Calculated properties

* Tl2YNpSe4 in P2/m, monoclinic, Mössbauer hyperfine parameters of 237Np: r2SCAN+rVV10 isomer shift against NpAl2 (Np) 22 mm/s
* Na3Sc3ZrS8 in R-3m: r2SCAN shifted to the HSE06 gap refractive index at 589 nm (across c) 2.70, refractive index at 589 nm (along c) 2.37
* Sc3Pd2Zn7 in R-3m, rhombohedral: r2SCAN absorption of a small sphere in water (400 to 700 nm) 24 μm²/μm³, absorption of a small sphere in water (700 to 1350 nm) 4.4 μm²/μm³
* Y4GaBi in C2/c, monoclinic: r2SCAN nearest neighbours (Y–Ga) 3.01 Å, nearest neighbours (Y–Bi) 3.22 Å